Simulation summary

Q: What does DFT-LDA give for Zr2Ni in I4/mcm, no. 140 (under biaxial strain of +2.4% in the (001) plane)?
A: The lattice strain Δd/d0 of the (001) planes is -2.576 %.

Q: What does SevenNet-0 (machine-learned potential) give for In2AlAsSb2 in Imm2, no. 44 (under biaxial strain of -4.5% in the (001) plane) (remark: without LO-TO splitting)?
A: The top zone-centre optical mode is 310 cm^-1.

Task: estimate the SevenNet-l3i5 (machine-learned potential) result for SnS2O6 in Pa-3, no. 205.
Answer: lowest zone-center optical phonon frequency (negative if imaginary) 56.65 cm^-1

Task: estimate the DFT-LDA result for ordered W0.5Mo0.5O3 in Amm2, no. 38 (uniaxial [010] strain of -1.5%).
Answer: volume per atom 13.6 Å³/atom

Q: What does GGA-PBEsol give for an isolated sheet of ordered Mo0.25W0.75Se2 (+1% in-plane biaxial strain)?
A: The energy relative to the unstrained structure is 2.675 meV/atom and the mean in-plane 2D stress (positive = tensile) is 1.436 N/m.

Q: What does SCAN give for NiGe2 in Cmce, no. 64?
A: The D(E) averaged from about 0.4 eV below to about 0.4 eV above EF is 0.357 states/eV per atom.

Measurements on C (P63/mmc) find a bulk modulus of 33 GPa (graphite, 298 K).
Q: What does DFT-LDA give for graphite (C) in P63/mmc, no. 194?
A: The bulk modulus is 160 GPa.

Q: What does PW91 give for an isolated sheet of Bi2InSbTe6 (+1% in-plane biaxial strain) (remark: doubtful)?
A: The E_vac − E_VBM is 5.37 eV.

Task: estimate the GGA-PBEsol result for C36 NbCo2 in P63/mmc, no. 194 (uniaxial [1-100] strain of +2.4%).
Answer: D(E) averaged from about 0.4 eV below to about 0.4 eV above EF 1.512 states/eV per atom, energy relative to the unstrained structure 6.969 meV/atom and axial stress under uniaxial loading (tensile positive) 7.652 GPa

Q: What does SevenNet-l3i5 (machine-learned potential) give for ordered Zr0.8Ti0.2O2 in Immm, no. 71?
A: The lowest zone-center optical phonon frequency (negative if imaginary) is -210.9 cm^-1.

Task: estimate the GGA-PBE result for ordered V3Ge0.5Si0.5 in Pm-3, no. 200 (uniaxial [001] strain of -0.5%).
Answer: mass density 6.376 g/cm^3, average distance from each atom to its closest neighbor 2.386 Å, shortest V nearest-neighbour distance 2.292 Å, longest V–X distance (X = first-shell neighbor) 2.903 Å and mean transverse strain ε_trans 0.171 %

Q: What does PBE+D3(BJ) give for PtSeTe in P3m1, no. 156?
A: The volume per atom is 21.7 Å³/atom.

Task: estimate the GGA-PBEsol result for InAuO in Cmme, no. 67.
Answer: D(E) averaged from about 0.2 eV below to about 0.2 eV above EF 0.093 states/eV per atom

Q: What does r2SCAN meta-GGA give for Ba3CoIrO6 in C2/c, no. 15?
A: The net magnetic moment μ is 0.36 μB per atom.

Q: What does GGA-PBE give for lautite (CuAsS) in Pnma, no. 62 (under biaxial strain of +0.5% in the (010) plane)?
A: The D(E) averaged from about 0.4 eV below to about 0.4 eV above EF is 0.101 states/eV per atom, the energy relative to the unstrained structure is 0.319 meV/atom and the mean in-plane stress (negative in compression) is 0.609 GPa.

Q: What does GGA-PBE give for GeSnO3 in Amm2, no. 38 (7.5 GPa)?
A: The lowest zone-center optical phonon frequency (negative if imaginary) is -217.2 cm^-1.